| compound | space group | case | method | remark | computed energy gap [eV] |
|---|---|---|---|---|---|
| tetragonal ordered Cs0.5Rb0.5LiS | P4mm, tetragonal | - | HSE | - | 3.67 |
| tetragonal intermetallic La2Pt | I4/mcm, tetragonal | using the La2Ni cell parameters | GGA-PBEsol | - | 0.00 |
| CdAl4Sb4S | R3m | - | TASK | - | 1.75 |
| ZnIr2Sn2 | P-3m1 | - | MS0 | - | 0.00 |
| rhombohedral ordered In0.6Al0.4As0.6Sb0.4 | R3m, rhombohedral | biaxially strained by +3% in the (10-10) plane, cell otherwise fixed | HSE | - | 0.00 |
| tetragonal intermetallic LaZr2Ir2 | I4/mmm, tetragonal | at a pressure of 3 GPa | HSE | - | 0.00 |
| orthorhombic Zn2MgSSe2 | Cmc2_1, orthorhombic | - | DD-r²SCANH | - | 3.75 |
| orthorhombic ordered Rb0.75Na0.25HPo | Imm2, orthorhombic | - | HSE | doubtful | 0.45 |
| rhombohedral rubidium hafnium chloride Rb2HfCl6 | R-3, rhombohedral | - | BLYP | - | 4.09 |
| NiO2 | P63mc | -1.5% biaxial strain in the (0001) plane | DFT-LDA | - | 0.94 |
| trigonal LiRbGeF6 | P312, trigonal | - | AM05 | - | 6.49 |
| CuGa2AsSe2 | I-4m2 | - | HSE | - | 0.95 |